Simulation summary

formula; space group; system; functional; remark; result
HgCd4S5; Imm2; -; PET-MAD-S 1.6 (machine-learned potential); without LO-TO splitting; highest-frequency Γ mode without LO–TO splitting 286 cm⁻¹
Ni2Pt3Co; C2/m; neutral Ni vacancy (VNi) (site 3 of 3), 36-atom cell, from the pure elements; DFT (PBEsol); -; E_form 1.28 eV
Ni2Pt3Co4Fe3; Pm; Al dopant on a Ni site (AlNi) (13-fold site), 1 in 6; r2SCAN meta-GGA; -; "lattice parameter along the a axis 6.461 Å; unit-cell edge length b 2.801 Å; unit cell dimension c 8.418 Å; mean dopant-site bond length (CN = 13) 2.671 Å; relative change in volume per atom 0.589 %"
AgAu3Cu2Sn2; Pm; neutral Sn vacancy (8-fold site), 32-atom cell; HSE06 hybrid DFT; -; density of electronic states g(E) within roughly 0.4 eV on either side of the Fermi level 0.281 states/eV per atom
Al5Ni2CoRu2 (110) surface; P4/mmm; 4.2 Å film; r2SCAN meta-GGA; -; "spin polarisation in the vicinity of the Fermi level -10.02 %; maximum local spin moment 1.345 μ_B"
Sn5Ge6Si5; P1; neutral Sn vacancy (site 1 of 5), 32-atom cell, from the pure elements; HSE06 hybrid DFT; doubtful: it includes the strain energy of another functional's geometry; E_form 2.92 eV
Hf6CN5; P2/m; neutral N vacancy (VN) (site 1 of 3), 24-atom cell, from the pure elements; DFT (PBEsol); -; E_form 3.55 eV
GaAl3In4S6Se2; -; nanosheet; TPSS; doubtful; conduction band minimum below the vacuum level 4.12 eV
Rh6ScAs4; P-6m2; Sb dopant on an As site (SbAs) (9-fold site), 1 in 12; OFR2; -; density of electronic states g(E) within roughly 0.4 eV on either side of the Fermi level 0.539 states/eV per atom
Tl2MgSiTe4 (100) surface; I-42m; 16.7 Å film; TM; doubtful: it includes the strain energy of another functional's geometry; γ_surf 0.26 J/m²
Zr2BiNaO6; R3; N dopant on an O site (NO) (4-fold site), 1 in 18; DFT (PBEsol); -; substitution energy E_sub 5.18 eV
Sn2Zn2GeO8 (100) surface; C2/m; 10.4 Å film; HSE06@PBE; -; calculated VBM–CBM gap 3.60 eV
GaPdRuZr; I-4m2; neutral antisite Ru on the Zr sublattice (RuZr), 32-atom cell, from the pure elements; r2SCAN-L; doubtful: it includes the strain energy of another functional's geometry; E_form 2.26 eV
Ru4YLa; F-43m; Mn dopant on a Ru site (MnRu), 1 in 16; r2SCAN meta-GGA; doubtful; substitution energy E_sub -0.50 eV
InAu6; P4/mmm; -; r2SCAN meta-GGA; doubtful: the k-mesh, or the interpolation on it, may be too coarse; density of electronic states g(E) within roughly 0.4 eV on either side of the Fermi level 0.314 states/eV per atom
Cr2Ti; Fd-3m; Sc dopant on a Ti site (ScTi), 1 in 8; DFT (PBEsol); -; density of electronic states g(E) within roughly 0.4 eV on either side of the Fermi level 0.729 states/eV per atom
InAg2Y3; P4/mmm; -; DFT (PBEsol); -; density of electronic states g(E) within roughly 0.2 eV on either side of the Fermi level 0.743 states/eV per atom
CuGa2AsSe2; I-4m2; Bi substituting for Se, 1 in 10; mBEEF; -; "M_tot per cell 0.995 μ_B; maximum local spin moment 0.202 μ_B"
Ga2MgGeN4; I-42m; -; vdW-DF-cx; -; conduction-band effective mass 0.20 m0
β-V2O5; -; Ir dopant on a vanadium site (Ir_V) (4-fold site), 1 in 8; HSE06+D3(BJ); doubtful: it includes the strain energy of another functional's geometry; substitution energy E_sub 7.27 eV
AlRu3Sc2; Cmmm; -; HSE06 hybrid DFT; doubtful: it includes the strain energy of another functional's geometry; formation energy -0.72 eV atom⁻¹
BiSn5Cu5Au; P1; neutral Cu vacancy (VCu) (site 3 of 5), 24-atom cell; rev-vdW-DF2; -; density of electronic states g(E) within roughly 0.4 eV on either side of the Fermi level 0.393 states/eV per atom
Ta6WMo; I4/mmm; neutral W-on-Mo antisite, 32-atom cell, from the pure elements; r2SCAN meta-GGA; -; E_form 0.22 eV
W3GaAl3Ge2; C2; -; r2SCAN meta-GGA; -; volume per atom 15.0 Å3/atom
PtCu3; Pm-3m; (111) surface, 8.5 Å film; AM05; doubtful; density of electronic states g(E) within roughly 0.2 eV on either side of the Fermi level 0.357 states/eV per atom
BiZrHfSb (11-20) surface; P-3m1; 4.1 Å film; HSE12s; -; calculated VBM–CBM gap 0.00 eV
Al8Cu2MoW; P312; Ga dopant on an Al site (GaAl) (next to 6 Al, 3 Cu and 3 W), 1 in 24; r2SCAN meta-GGA; -; density of electronic states g(E) within roughly 0.4 eV on either side of the Fermi level 0.543 states/eV per atom
LaGe5; Immm; neutral O interstitial (O_i), 24-atom cell, Ge-rich; r2SCAN meta-GGA; -; E_form -2.27 eV
GaZnCoRh; F-43m; Pb dopant on a Ga site (PbGa), 1 in 8; BEEF-vdW; -; substitution energy E_sub 2.09 eV
Ni2Se3; R-3c; neutral Se interstitial, 30-atom cell; optB86b-vdW; -; density of electronic states g(E) within roughly 0.4 eV on either side of the Fermi level 0.626 states/eV per atom
CdBaOPo; P6_3mc; -; HSE06 hybrid DFT; -; calculated lowest direct bandgap 1.461 eV
Mg4Ag3; R-3; neutral Ag-on-Mg antisite (next to 6 Ag and 2 Mg), 28-atom cell; LAK; doubtful; density of electronic states g(E) within roughly 0.4 eV on either side of the Fermi level 0.291 states/eV per atom